First-principles data

Q: What does v2-sregTM give for Mg3Rh2Cu (space group Cmmm, orthorhombic)?
A: The average DOS within approximately ±0.2 eV of the Fermi level is 0.224 states/eV per atom.

Task: estimate the BLYP result for ordered Al0.75In0.25As (space group P-43m, cubic) (at 3 GPa).
Answer: minimum optical phonon frequency ω_min at the Γ point (imaginary modes negative) 71.10 cm^-1 and birefringence (ne − no) 0.000

Q: What does LDA+U give for LiFe2IO6 (space group R3, rhombohedral)?
A: The largest local magnetic moment (spin contribution) is 4.101 μB.

Q: What does EAM (force field) give for Ag5Pt (space group Pmmm, orthorhombic)?
A: The atomic volume is 16.3 Å3/atom.

Q: What does PBEsol give for Al4AsSb3 (space group I-42m) (remark: without LO-TO splitting)?
A: The top zone-centre optical mode is 347 cm^-1.

Task: estimate the r2SCAN result for Co6ZnGaSn4 (space group P6/mmm) (on the lattice of Co6ZnGaGe4).
Answer: average DOS within approximately ±0.4 eV of the Fermi level 0.572 states/eV per atom, DOS spin polarization near EF -50.42 % and largest local magnetic moment (spin contribution) 0.722 μB

Task: estimate the r2SCAN result for LaPdAs2 (space group R-3m, rhombohedral) (remark: doubtful: it relaxed to a cell whose proportions differ from the given one's by over 8%).
Answer: bulk modulus B0 92 GPa

Task: estimate the PET-OMAD-S (machine-learned potential) result for ZrSe (space group P4/nmm, tetragonal).
Answer: highest phonon frequency at q = 0 for the cell used in the calculation 225.7 cm^-1

Q: What does PBEsol give for HfRhNiCu (space group Pmmm, orthorhombic) (+0.8% biaxial strain in the (001) plane) (remark: without LO-TO splitting)?
A: The top zone-centre optical mode is 241 cm^-1.

Q: What does PBE0+SOC give for FrBaF3 (space group R3c, rhombohedral)?
A: The minimum optical phonon frequency ω_min at the Γ point (imaginary modes negative) is 29.83 cm^-1.

Q: What does HISS give for ordered Cd0.4Hg0.2Zn0.4S (space group R3m, rhombohedral)?
A: The calculated Eg^dir is 2.168 eV and the orientationally averaged effective hole mass (harmonic average) is 0.504 m_0.

Task: estimate the optB88-vdW result for Ca2Sn2SiP (space group P4mm, tetragonal).
Answer: atomic volume 27.4 Å3/atom

Task: estimate the LDA result for Nb2CrRu (space group Fm-3m).
Answer: calculated band gap Eg 0.00 eV

Q: What does PBEsol give for Hf2P2Se (space group P-3m1, trigonal) (remark: doubtful: the gap is so narrow that the bands may be inverted)?
A: The electron band mass is 0.31 m_0.

Q: What does vdW-DF3-opt2 give for AlBNP (space group P3m1, trigonal) (+0.75% biaxial strain in the (0001) plane)?
A: The calculated Eg^dir is 1.306 eV.

Q: What does r2SCAN+D4 give for sodium iodate (space group R3m, rhombohedral)?
A: The minimum optical phonon frequency ω_min at the Γ point (imaginary modes negative) is 12.01 cm^-1, the average high-frequency dielectric constant is 3.303, the static refractive index n(0) averaged over directions is 1.817 and the birefringence (ne − no) is -0.101.
When NaIO3 (orthorhombic, Pnma) is measured, the refractive index is 1.74 (at 589 nm, greatest principal value).

Q: What does PBEsol give for CsRbHgTe (space group F-43m, cubic)?
A: The Im(ñ) at 193 nm is 1.859, the static refractive index n(0) averaged over directions is 2.563 and the birefringence (ne − no) is 0.000.

Task: estimate the rVV10 result for ordered TiMo0.5W0.5STe3 (space group Cm, monoclinic).
Answer: ΔHf -0.51 eV/atom

Q: What does r2SCAN give for Cu2CdI4 (space group I-42m, tetragonal)?
A: The calculated Eg^dir is 1.702 eV.

Task: estimate the PBEsol result for ordered Hf1.5Ti0.5Pb (space group Fmm2, orthorhombic) (remark: without LO-TO splitting).
Answer: top zone-centre optical mode 245 cm^-1

Task: estimate the PBEsol result for K2CaIBr3 (space group Cm, monoclinic) (+3% uniaxial strain along [010], other dimensions held) (remark: without LO-TO splitting).
Answer: top zone-centre optical mode 198 cm^-1

Q: What does HSE06 give for Zn2Cd4SeTe5 (space group P3m1, trigonal) (-3% biaxial strain in the (0001) plane) (remark: without LO-TO splitting)?
A: The top zone-centre optical mode is 220 cm^-1.

Q: What does PBEsol give for Li2TlAlSe4 (space group I-4) (-2% biaxial strain in the (001) plane)?
A: The total energy per atom referenced to zero strain is 2.127 meV per atom and the direction-averaged in-plane stress σip (positive for tension) is -0.707 GPa.

Task: estimate the HSE06 result for V2Au (space group C2/m).
Answer: atomic volume 14.5 Å3/atom